DFT results

wurtzite InSb (space group P63mc), (10-10) surface, 15.9 Å film
functional: PET-MAD-S 1.6 (machine-learned potential)
surface energy per unit area: 0.40 J/m2

GaPb2Sn2 (space group P2/c)
functional: PBEsol
separation of the closest pair of atoms: 2.880 angstrom